Computed values

TaCoP (space group P21/m) by DFT-r2SCAN → theoretical band gap 0.0 eV
intermetallic MgZr2Ir9 (space group P4/mmm) by DFT-r2SCAN (remark: metallic, and in good metals electrons carry most of the heat) → bulk over shear modulus 2.03, longitudinal sound speed 5.09 km/s, transverse sound speed 2.78 km/s, mean sound speed 3.10 km/s, Debye temperature 372 K, minimum lattice thermal conductivity 0.97 W/(m K)